DFT results

Within DD-PBE0 on HSE06 geometries, the point defect Fe_{Al} in α-aluminum(III) oxide (R-3c) (charge 0, spin 5/2, about C3 symmetry, nucleus: Al with 6 O at 1.86 to 1.97 Å, 2.71 Å from the atom with the most spin) is found to have a ²⁷Al C_Q of 2.12 MHz and a net unpaired spin inside the atomic Voronoi polyhedron of -0.002 electrons. Ti solute atom at an Si lattice site, coherent TB on (111), in elemental silicon (Fd-3m) (charge state 0, relative to its bulk site) was studied in HSE06 on r²SCAN geometries (VASP) (remark: not checked against measurements), where its E_seg (hexagonal stacking, 1.2 Å from the fault midplane) equals -0.027 eV and its E_seg (cubic stacking, 2.0 Å from the fault midplane) equals -0.035 eV. dissociation of adsorbed CH3CHCH2 into adsorbed CH3CHCH and an adsorbed H atom on Si-terminated MnP-type RhSi(011) (axes b < a < c) was studied in harmonic transition-state theory on RPBE//rev-vdW-DF2, where its lg(k_fwd/s⁻¹) at 200 °C equals 3.0, its lg(k_fwd/s⁻¹) at 300 °C equals 4.8, its lg(k_fwd/s⁻¹) at 400 °C equals 6.0, its log10 of the reverse rate coefficient in s⁻¹ per surface site at 300 °C, for unit coverages of the reacting species equals 2.7 and its log10 γ at 300 °C, γ = reaction probability per gas-surface collision equals -11.3. atomic Cl adsorbed on Si-terminated tetragonal MoSi2(112) precovered with 8.1 Cl per nm² (1.24 nm² cell) was studied in rev-vdW-DF2 (remark: this method missed its lab check on clean surfaces; the surface itself rearranges; the layer has a lower arrangement that the search missed; may include a further rebuilding of the surface), where its E_ad (negative = bound) equals -2.54 eV and its ΔE_ads relative to the clean surface (positive = weaker adsorption) equals 1.23 eV.